First-principles data

LAK on r2SCAN geometries gives an O vacancy with one H 2.9 Å away (charge 0; as H on metal; the missing O was bonded to 3 Ga; the metals nearest to the vacant site are Ga at 1.4 Å, Ga at 1.8 Å, Ga at 2.6 Å, Ga at 3.4 Å and Ga at 3.5 Å) in Ga₂O₃ in the amorphous phase (remark: not checked against measurements; a learned potential made the glass; this form is never the stable one in HSE06) a standard deviation of the whole ESR pattern from In, Ga and H hyperfine splittings of 89.2 mT, a standard deviation of the whole ESR pattern from In, Ga and H hyperfine splittings (without the nucleus that adds most) of 13.1 mT and a participation ratio of the spin (as a share of a cell of about 180 atoms) of 0.033.

LAK on r2SCAN geometries gives an O vacancy (charge +1; the missing O was bonded to 4 Ga; nearest metals Ga at 1.8 Å, Ga at 2.0 Å, Ga at 2.2 Å, Ga at 2.4 Å and Ga at 3.0 Å) in a-Ga-Zn-O (cation ratio Ga:Zn = 5:1) (remark: not checked against measurements; a learned potential made the glass; this form is never the stable one in HSE06) a standard deviation of the whole ESR pattern from In, Ga and H hyperfine splittings of 133.6 mT, a standard deviation of the whole ESR pattern from In, Ga and H hyperfine splittings (without the nucleus that adds most) of 7.3 mT and a participation ratio of the spin (as a share of a cell of about 170 atoms) of 0.026.

r²SCAN predicts that an O vacancy holding one H (charge 0; as H on metal; the missing O was bonded to 5 Zn; nearest metals Zn at 2.0 Å, Zn at 2.2 Å, Zn at 2.2 Å, Zn at 2.4 Å and Zn at 2.5 Å) in amorphous Ga-Zn oxide (Ga:Zn = 1:5) (remark: not checked against measurements; a learned potential made the glass; it may ionize in a larger cell; this form is never the stable one in HSE06) has a standard deviation of the whole ESR pattern from In, Ga and H hyperfine splittings of 3.0 mT, a standard deviation of the whole ESR pattern from In, Ga and H hyperfine splittings (without the nucleus that adds most) of 2.3 mT and a participation ratio of the spin (as a share of a cell of about 150 atoms) of 0.077.

LAK on r2SCAN geometries predicts that an O vacancy with one H 2.3 Å away (charge 0; as H on metal; the missing O was bonded to 3 In; the metals nearest to the vacant site are In at 1.9 Å, In at 2.1 Å, In at 2.2 Å, In at 2.9 Å and In at 3.3 Å) in a-In-Zn-O (cation ratio In:Zn = 5:1) (remark: not checked against measurements; a learned potential made the glass; it may ionize in a larger cell; this form is never the stable one in HSE06) has a standard deviation of the whole ESR pattern from In, Ga and H hyperfine splittings of 165.3 mT, a standard deviation of the whole ESR pattern from In, Ga and H hyperfine splittings (without the nucleus that adds most) of 111.8 mT and a participation ratio of the spin (as a share of a cell of about 170 atoms) of 0.070.

r²SCAN gives an O vacancy holding one H (charge 0; as H on metal; the missing O was bonded to 3 In and 1 Zn; nearest metals Zn at 1.8 Å, In at 2.2 Å, In at 2.4 Å, In at 2.6 Å and Zn at 3.0 Å) in InGaZnO₄ in the amorphous phase (remark: not checked against measurements; a learned potential made the glass; it may ionize in a larger cell; this form is never the stable one in HSE06) a standard deviation of the whole ESR pattern from In, Ga and H hyperfine splittings of 105.6 mT, a standard deviation of the whole ESR pattern from In, Ga and H hyperfine splittings (without the nucleus that adds most) of 26.0 mT and a participation ratio of the spin (as a share of a cell of about 170 atoms) of 0.034.